Within DFT-PBEsol, cubic InIrTiSr [F-43m] (remark: doubtful) is found to have a me* of 1.15 m₀. Ag2CuAsO4 [P1] was studied in GAM (remark: doubtful: the gap is so narrow that the bands may be inverted), where its me* equals 0.98 m₀.